First-principles data

Calculations on the neutral Au vacancy (site 2 of 3) in Sr2Au4AlSn3 [P-4m2] (30-atom supercell, referenced to the pure elements) with BEEF-vdW (remark: doubtful: it includes the strain energy of another functional's geometry) yield a defect formation enthalpy ΔHf of 0.62 eV.
With SCAN+rVV10, we obtain for neutral interstitial Ar in Ba4ZnAl [P4/mmm] (24-atom supercell, referenced to the pure elements) (remark: doubtful: it includes the strain energy of another functional's geometry) a defect formation enthalpy ΔHf of 1.31 eV.
Calculations on the neutral Si vacancy (next to 4 Hf, 1 Si and 4 Ta) in Hf2Ta3Si4 [P21/c] (36-atom supercell, referenced to the pure elements) with PBEsol yield a defect formation enthalpy ΔHf of 2.79 eV.
Calculations on the neutral Ga vacancy (site 3 of 5) in Ga5AlAs2Sb4 [Pmm2] (24-atom supercell, referenced to the pure elements) with WC (remark: doubtful: it includes the strain energy of another functional's geometry) yield a defect formation enthalpy ΔHf of 2.28 eV.
With BEEF-vdW, we obtain for a neutral Sr vacancy in SrCu3O4 [Cmmm] (32-atom cell, from the pure elements) (remark: doubtful: it includes the strain energy of another functional's geometry) a defect formation enthalpy ΔHf of 6.25 eV.
Calculations on the neutral O vacancy (next to 2 Nb) in TaNbO5 [Pm] (28-atom supercell, referenced to the pure elements) with SevenNet-l3i5 (machine-learned potential) yield a defect formation enthalpy ΔHf of 4.18 eV.
Calculations on a neutral Sr antisite on the Ru site in Sr2GdRuO6 [P21/c] (40-atom supercell, referenced to the pure elements) with PBEsol (remark: not the ground state) yield a defect formation enthalpy ΔHf of 1.11 eV.
With PET-MAD-S 1.6 (machine-learned potential), we obtain for the neutral Ga vacancy in Ti3Ga [Pm-3n] (gallium-rich, 32 atoms/cell) a defect formation enthalpy ΔHf of 3.59 eV.
With r2SCAN, we obtain for a neutral Hf antisite on the Pd site in HfPd2In [P4/mmm] (32-atom supercell, referenced to the pure elements) a defect formation enthalpy ΔHf of 1.51 eV.
With PBEsol, we obtain for neutral interstitial O in YAl6 [P4/nbm] (aluminum-rich, 28 atoms/cell) a defect formation enthalpy ΔHf of -3.45 eV.
Calculations on the neutral Ca vacancy in SrCaCu2P2 [P-3m1] (24-atom supercell, referenced to the pure elements) with r2SCAN yield a defect formation enthalpy ΔHf of 3.77 eV.
With PBEsol, we obtain for the neutral Pt vacancy in Pt2AuCu5 [I4/mmm] (32-atom supercell, referenced to the pure elements) a defect formation enthalpy ΔHf of 1.69 eV.
With r2SCAN+rVV10+SOC, we obtain for a neutral Ag antisite on the Si site in SrAgSi [P63/mmc] (24-atom supercell, referenced to the pure elements) (remark: doubtful: it includes the strain energy of another functional's geometry) a defect formation enthalpy ΔHf of 0.34 eV.
Calculations on the neutral Ag vacancy (site 3 of 3) in La4Pd2Ag5 [P-1] (33-atom supercell, referenced to the pure elements) with PBEsol yield a defect formation enthalpy ΔHf of 0.48 eV.
Calculations on a neutral Fe-on-V antisite in Ti2V3Fe [R-3m] (24-atom cell, from the pure elements) with r2SCAN yield a defect formation enthalpy ΔHf of -0.06 eV.
Calculations on a neutral In antisite on the Ag site (site 4 of 5) in Au3Ag12In [P4/mmm] (32-atom supercell, referenced to the pure elements) with PBEsol yield a defect formation enthalpy ΔHf of -0.35 eV.
With r2SCAN, we obtain for the neutral O vacancy (site 3 of 5) in silver bismuth tungstate [C2/m] (24-atom supercell, referenced to the pure elements) a defect formation enthalpy ΔHf of 4.56 eV.
Calculations on a neutral Mg antisite on the Sr site in SrMg4Zn [Pmma] (48-atom supercell, referenced to the pure elements) with BEEF-vdW (remark: doubtful: it includes the strain energy of another functional's geometry) yield a defect formation enthalpy ΔHf of 0.96 eV.
With LDA, we obtain for a neutral Al antisite on the In site (site 3 of 4) in In2AlP2As [P3m1] (48-atom supercell, referenced to the pure elements) (remark: doubtful: it includes the strain energy of another functional's geometry) a defect formation enthalpy ΔHf of -0.55 eV.
Calculations on a neutral O interstitial in PdAu6Cu [P4/mmm] (32-atom cell, from the pure elements) with r2SCAN+rVV10 yield a defect formation enthalpy ΔHf of 1.06 eV.
With r2SCAN, we obtain for a neutral Al antisite on the Ge site (site 5 of 5) in Zr4AlGe7 [C2] (48-atom supercell, referenced to the pure elements) a defect formation enthalpy ΔHf of 0.15 eV.
Calculations on a neutral native Zr interstitial in HfZr3Ti4N4 [Pm] (24-atom supercell, referenced to the pure elements) with PBEsol yield a defect formation enthalpy ΔHf of 4.59 eV.
With r2SCAN+D3(BJ)-ATM+SOC, we obtain for a neutral Hf-on-Zr antisite in Hf3ZrSb2As2 [P3m1] (32-atom cell, from the pure elements) (remark: doubtful: it includes the strain energy of another functional's geometry) a defect formation enthalpy ΔHf of 0.48 eV.
Calculations on a neutral In-on-Sb antisite (site 6 of 6) in InGaAl4Sb6 [Pm] (48-atom cell, from the pure elements) with SevenNet-l3i5 (machine-learned potential) yield a defect formation enthalpy ΔHf of 0.77 eV.